{"compound": "Sr5Ga2Sn5", "space_group": "C2/m", "method": "r2SCAN", "ρλ along the worst axis [×10⁻¹⁶ Ω m²]": 150}